## HfO2 (Pca21), In on Hf's site, charge 0, spin 1/2, about C1 symmetry, nucleus: Hf with 7 O at 2.09 to 2.24 Å, 3.54 Å from the atom with the most spin
HSE results
remark: a lower, rearranged state exists; the electron may be partly the host's own
net spin on the atom (in its Voronoi cell): -0.005 electrons
net d spin on the atom (in its PAW sphere): -0.005 electrons

## 4H-SiC (P63mc), S on C's site next to a vacancy of C, 4H polytype, charge +1, spin 1/2, on the hexagonal site of C and the quasi-cubic site of C, about Cs symmetry, nucleus: Si with 4 C at 1.88 to 1.91 Å, 3.1 Å from the atom with the most spin, mean of 2 alike
DD-PBE0 on HSE06 geometries results
net spin on the atom (in its Voronoi cell): 0.006 electrons

## diamond cubic silicon, (Au_{Si}–In_{Si}) defect complex, charge -1, spin 1/2, about Cs symmetry, nucleus: Si with 3 Si at 2.33 to 2.36 Å and 1 In at 2.54 Å, 4.57 Å from the atom with the most spin, mean of 2 alike
DD-PBE0 on HSE06 geometries results
net spin on the atom (in its Voronoi cell): 0.029 electrons